{"formula": "Bi2UO6", "sg": "C2/m, monoclinic", "xc": "r²SCAN", "net spin moment [μ_B/atom]": 0.00}
{"formula": "FeSeF7", "sg": "C2/c, monoclinic", "xc": "r2SCAN+U+rVV10", "net spin moment [μ_B/atom]": 0.00}
{"formula": "CsAu(21-30)", "sg": "P6_3/mmc, hexagonal", "xc": "r²SCAN", "surface energy [J m⁻²]": 0.09}
{"formula": "Tl2BeSnTe4(100)", "sg": "I-42m, tetragonal", "xc": "r2SCAN+rVV10", "surface energy [J m⁻²]": 0.32}
{"formula": "RuSi2O6", "sg": "C2", "xc": "r²SCAN", "V/N [Å^3/atom]": 14.2}
{"formula": "AlRuO4", "sg": "P2/c, monoclinic", "xc": "r2SCAN+U", "net spin moment [μ_B/atom]": 0.00}
{"formula": "Ti4Co8Sn3Si", "sg": "I4/mmm, tetragonal", "xc": "r²SCAN", "shear modulus of elasticity [GPa]": 98, "Young modulus [GPa]": 249}
{"formula": "Fe6Zn", "sg": "C2/m, monoclinic", "xc": "r²SCAN", "V/N [Å^3/atom]": 11.9}
{"formula": "BaLa3O3", "sg": "R3m, rhombohedral", "xc": "r²SCAN", "maximum local magnetic moment [μB]": 0.22, "volume magnetization μ0M [T]": 0.10, "absolute spin polarisation at the Fermi level [%]": 12}
{"formula": "ZnPdScF7", "sg": "P-1", "xc": "r²SCAN", "maximum local magnetic moment [μB]": 1.42, "FM stabilisation energy against the most favourable competing order [meV per magnetic atom]": -1}
{"formula": "TaOsC", "sg": "P3, trigonal", "xc": "r²SCAN", "V/N [Å^3/atom]": 12.2}
{"formula": "LuFeC", "sg": "P4_2/mmc, tetragonal", "xc": "PBEsol", "net spin moment [μ_B/atom]": 0.00}
{"formula": "GeW2S6", "sg": "C2/m, monoclinic", "xc": "r2SCAN+rVV10", "net spin moment [μ_B/atom]": 0.00}
{"formula": "Mn2IF3", "sg": "C2, monoclinic", "xc": "r2SCAN+U", "formation energy per atom [eV per atom]": -2.26}
{"formula": "Bi2NiHfO6", "sg": "Pc, monoclinic", "xc": "r2SCAN+U+rVV10", "formation energy per atom [eV per atom]": -2.06}
{"formula": "LiGaAl3As3Se2", "sg": "Imm2, orthorhombic", "case": "light: 520, lifetime: 1, gap: HSE06, bands: semilocal", "xc": "AMSET (on r2SCAN's bands)", "μe in the photovoltaic cell [cm² V⁻¹ s⁻¹]": 404.5, "hole drift mobility in the PV cell [cm² V⁻¹ s⁻¹]": 58.4}
{"formula": "BeSn2N2", "sg": "P2_12_12_1, orthorhombic", "xc": "r2SCAN+rVV10", "formation energy per atom [eV per atom]": -0.35}
{"formula": "Cs10Rb2TiPb5Sn3S4", "sg": "P1", "xc": "DD-r2SCANH with spin-orbit coupling", "difference between the lowest direct and fundamental band gaps (E_dir − Eg) in DD-r2SCANH [eV]": 0.12}
{"formula": "Te2S", "sg": "Pm", "xc": "r2SCAN+rVV10", "V/N [Å^3/atom]": 31.0}
{"formula": "TiTa2AgZnSn2Ge", "sg": "P4", "xc": "r²SCAN", "mass density [g/cm3]": 9.96, "E_hull (compound itself excluded from the hull) [meV atom⁻¹]": 145, "cohesion energy [eV per atom]": 4.53, "N(EF) [per eV per atom]": 0.41}
{"formula": "ScTi4Mn2(11-20)", "sg": "R-3m, rhombohedral", "xc": "r²SCAN", "surface energy [J m⁻²]": 1.72}
{"formula": "V3Tc3MnRu", "sg": "R-3m", "case": "double counting: fixed, kelvin: 600", "xc": "r2SCAN+DMFT at 600 K with a fixed double counting", "minimum of the magnetic-ion character at the VBM and at the CBM (DMFT, 0 if gapless or if the gap is set by a wide band) [%]": 0.00}
{"formula": "Cs3RbPb2Sn2", "sg": "C2, monoclinic", "xc": "r2SCAN+rVV10", "formation energy per atom [eV per atom]": -0.39}
{"formula": "Y2CoSnO6", "sg": "Pmc2_1, orthorhombic", "xc": "r2SCAN+U+rVV10", "maximum local magnetic moment [μB]": 2.51, "volume magnetization μ0M [T]": 0.00, "FM stabilisation energy against the most favourable competing order [meV per magnetic atom]": -12}
{"formula": "LaMnHfO5", "sg": "P2_1, monoclinic", "xc": "r2SCAN+U", "calculated energy band gap [eV]": 1.62}
{"formula": "NiIn2SnO6", "sg": "P2_1/c, monoclinic", "xc": "r2SCAN+U", "formation energy per atom [eV per atom]": -1.74}
{"formula": "Cu2ZnMnIn2O6", "sg": "Pm, monoclinic", "xc": "r2SCAN+U", "K0 [GPa]": 137}
{"formula": "Mg2Mn3Ga", "sg": "R-3m, rhombohedral", "xc": "r²SCAN", "net spin moment [μ_B/atom]": 0.00}
{"formula": "Ru6Si", "sg": "P2_1/m, monoclinic", "xc": "r²SCAN", "mass density [g/cm3]": 11.34, "E_hull (compound itself excluded from the hull) [meV atom⁻¹]": 46, "cohesion energy [eV per atom]": 6.21, "N(EF) [per eV per atom]": 0.68}
{"formula": "Cu2ScGaS4", "sg": "I-4, tetragonal", "xc": "r²SCAN", "net spin moment [μ_B/atom]": 0.00}
{"formula": "WSeF2", "sg": "Cmcm, orthorhombic", "xc": "r2SCAN+U+rVV10", "net spin moment [μ_B/atom]": 0.00}
{"formula": "LiFeGa2Mo2O8", "sg": "Cm, monoclinic", "xc": "r2SCAN+U", "mass density [g/cm3]": 5.70}